First-principles data

[LDA] TiGe3C4 in P3m1: orientationally averaged effective hole mass (harmonic average) = 0.534 m₀